Calculated properties

Calculations on Se (selenium) (Pm-3m, no. 221) (initialized in Pm-3m symmetry) with PBE+D3(BJ) yield an average DOS within approximately ±0.2 eV of the Fermi level of 0.477 states/eV per atom and an average Fermi velocity of 16.38 10⁵ m/s. Calculations on the tantalum vanadium nitride TaVN2 (P-6m2, no. 187) (-1% (0001) biaxial strain) with DFT (PBEsol) yield an average DOS within approximately ±0.2 eV of the Fermi level of 0.081 states/eV per atom, an energy difference ΔE with respect to the unstrained lattice of 5.010 meV/atom and a half-trace of the in-plane stress tensor (compression negative) of -8.251 GPa. Calculations on the iridium platinum silicide IrPtSi2 (P2_1/m, no. 11) (+1.5% biaxial strain in (001), no Poisson relaxation) with revTPSS yield an average DOS within approximately ±0.2 eV of the Fermi level of 0.143 states/eV per atom. Calculations on Co3Ir intermetallic (Pmm2, no. 25) with DFT (r2SCAN) yield an average DOS within approximately ±0.2 eV of the Fermi level of 0.814 states/eV per atom, a spin polarization ratio near the Fermi energy of -43.28 % and a highest spin magnetic moment among all atomic sites of 2.070 μB. With vdW-DF-cx, we obtain for Pd2AuAg (Fm-3m) (remark: doubtful) an average DOS within approximately ±0.2 eV of the Fermi level of 0.490 states/eV per atom and an average Fermi velocity of 3.423 10⁵ m/s. Calculations on a nanosheet of tantalum tin selenide TaSnSe4 with DFT (PBE) yield an average DOS within approximately ±0.2 eV of the Fermi level of 0.418 states/eV per atom. Calculations on MoAl3 intermetallic (P4/mmm, no. 123) (keeping the CoAl3 lattice) with DFT (LDA) yield an average DOS within approximately ±0.2 eV of the Fermi level of 0.541 states/eV per atom and an average Fermi velocity of 5.299 10⁵ m/s. With DFT (PBEsol), we obtain for gray antimony (Sb) (-2.4% strain applied along the [0001] axis) (remark: doubtful: the k-mesh, or the interpolation on it, may be too coarse) an average DOS within approximately ±0.2 eV of the Fermi level of 0.081 states/eV per atom. Calculations on Sn (tin) (Pm-3m, no. 221) with WC yield an average DOS within approximately ±0.2 eV of the Fermi level of 0.569 states/eV per atom. Calculations on ordered Hf0.5Zr0.5SeTe (Pm, no. 6) with optB88-vdW yield an average DOS within approximately ±0.2 eV of the Fermi level of 0.147 states/eV per atom. With DFT (PBEsol), we obtain for RuCoAl intermetallic (I4mm, no. 107) an average DOS within approximately ±0.2 eV of the Fermi level of 0.783 states/eV per atom, an average Fermi velocity of 2.860 10⁵ m/s, a spin polarization ratio near the Fermi energy of 12.52 % and a highest spin magnetic moment among all atomic sites of 1.425 μB. Calculations on C5 Si4 Ta1 (Cm, no. 8) with DFT (PBEsol) yield an average DOS within approximately ±0.2 eV of the Fermi level of 0.320 states/eV per atom. With DFT (PBE), we obtain for Ge1 Ni3 Pt1 Si3 (Pm, no. 6) (+0.5% (001) biaxial strain) an average DOS within approximately ±0.2 eV of the Fermi level of 0.299 states/eV per atom, an energy difference ΔE with respect to the unstrained lattice of 0.552 meV/atom and a half-trace of the in-plane stress tensor (compression negative) of 1.248 GPa. With rSCAN, we obtain for AuPd3In4 intermetallic (P3m1, no. 156) an average DOS within approximately ±0.2 eV of the Fermi level of 0.382 states/eV per atom. With r2SCAN+rVV10, we obtain for ordered Ta0.5Nb0.5B (Amm2, no. 38) (+2% strain applied along the [100] axis) an average DOS within approximately ±0.2 eV of the Fermi level of 0.204 states/eV per atom. Calculations on C1 Ge1 Sn1 Ta1 (P3m1, no. 156) with rev-vdW-DF2 yield an average DOS within approximately ±0.2 eV of the Fermi level of 0.515 states/eV per atom.